MoBa2O4 [I4/mmm], (001)-oriented surface, film thickness 20.2 Å by HSE06 hybrid DFT (remark: doubtful: it includes the strain energy of another functional's geometry) -> surface energy 0.44 J/m^2
PtMg2Sr [R3m], (11-20)-oriented surface, film thickness 13.8 Å by r2SCAN meta-GGA -> mean distance to the closest neighbouring atom 2.781 Å, extent of the slab's atomic coordinates along the surface normal 12.31 Å, shortest interatomic distance 2.588 Å
RhNi5MnTa [Pmmm] by MACE-MPA-0 (machine-learned potential) -> G_VRH 100.7 GPa, Young's modulus (Voigt–Reuss–Hill average) 261.4 GPa, maximum phonon frequency at Γ (simulation cell) 255.8 cm⁻¹, mixing enthalpy with respect to P4/mmm TaMnRh6 and P4/mmm TaMnNi6 -0.910 meV/atom, Poisson's ratio (Hill) 0.298, longitudinal acoustic velocity (polycrystalline average) 5.768 km s⁻¹
Sr3AlO [Pm-3m] by DFT (PBEsol) -> Poisson's ratio (Hill) 0.281, longitudinal acoustic velocity (polycrystalline average) 4.374 km s⁻¹, transverse acoustic velocity v_T in polycrystalline form 2.415 km s⁻¹, elastic-constant Debye temperature T_D 267.6 K
WV2Si2 [P4/mbm] by r2SCAN meta-GGA -> mean density of states in a window of roughly ±0.4 eV centred on E_F 0.714 states/eV per atom
Al7Ga5 [C2/m], neutral Ga monovacancy (next to 8 Al and 4 Ga), 36-atom host supercell by r2SCAN meta-GGA -> mean outward NN displacement Δr around the defect -0.051 Å, maximum host-atom displacement Δr_max 0.173 Å
Y2Se3 [R-3c] by TASK -> m_h* (harmonic average over directions) 0.563 m_0
Cs3PoSe [P-6], neutral Se-on-Po antisite (site 2 of 2), 30-atom host supercell by r2SCAN meta-GGA -> mean outward NN displacement Δr around the defect -0.145 Å, maximum host-atom displacement Δr_max 0.200 Å
Sr2CaPd3Sb4 [P-4m2] by AM05 -> mean density of states in a window of roughly ±0.4 eV centred on E_F 0.431 states/eV per atom
Cr2Zr3N5 [C2/m], (100)-oriented surface, film thickness 4.4 Å by PET-OMat-S (machine-learned potential) -> surface energy 1.69 J/m^2
Pd8AuZn2 [Immm], Al substituting for Zn, 1 in 6 by DFT (PBEsol) -> lattice parameter a 4.042 Å, unit cell dimension b 6.833 Å, c-axis lattice parameter 11.89 Å, doped-site bond distance d_avg, averaged over the 10 nearest neighbours 2.602 Å, volume change per atom -0.001 %
LaYAuZn [P4mm], (110) surface, 10.2 Å film by SCAN+rVV10 (remark: doubtful: it includes the strain energy of another functional's geometry) -> surface energy 1.10 J/m^2
NiFeTe [P-3m1] by rVV10 -> mean density of states in a window of roughly ±0.2 eV centred on E_F 0.744 states/eV per atom, DOS spin polarization near E_F -9.74 %, m_L (most magnetic element) 0.051 μ_B, G_VRH 21.98 GPa, Young's modulus (Voigt–Reuss–Hill average) 58.20 GPa, stiffness matrix element C11 143.4 GPa
IrPtNi2Al4 [Cm] by vdW-DF-C09 -> mean density of states in a window of roughly ±0.4 eV centred on E_F 0.435 states/eV per atom
Cd4SSe3 [Pmm2], P substitutional on S, site fraction 1/4 by r2SCAN+D3(BJ) -> substitution energy 2.57 eV
PtCo7 [Fm-3m], Cu substitutional on Co (next to 12 Co), site fraction 1/28 by r2SCAN meta-GGA -> lattice parameter a 7.189 Å, doped-site bond distance d_avg, averaged over the 12 nearest neighbours 2.571 Å, volume change per atom 0.348 %
Sr2ScRuO6 [R-3], F substituting for O, 1 in 18 by r2SCAN meta-GGA (remark: not the ground state) -> calculated maximum gap around the Fermi energy 0.817 eV, calculated occupied-unoccupied gap 0.000 eV
Ti4CoNi3 [Amm2] by r2SCAN+rVV10 -> cell volume per atom 13.2 Å^3/atom
Ga5NPAs3 [Imm2], (100)-oriented surface, film thickness 7.6 Å by MACE-MPA-0+D3(BJ) (machine-learned potential) -> surface energy 0.73 J/m^2
ZnCdMgTe3 [Imm2], (010)-oriented surface, film thickness 4.5 Å by r2SCAN+rVV10 -> electron affinity (EA) 3.16 eV
NiCoCaGe2 [I-4m2] by DFT (PBEsol) -> lattice parameter a 3.954 Å, c-axis lattice parameter 10.14 Å
Pt2MnZr [I4/mmm] by PET-OMat-S (machine-learned potential) -> compression modulus 128 GPa
Sn2SrSe3 [P-3m1], neutral Se monovacancy (next to 6 Sn), 24-atom host supercell by HSE06 hybrid DFT -> calculated maximum gap around the Fermi energy 1.043 eV, calculated occupied-unoccupied gap 1.043 eV
AuPt5V4 [P4/mmm], (110)-oriented surface, film thickness 3.8 Å by r2SCAN+SOC -> E_vac − E_F 4.89 eV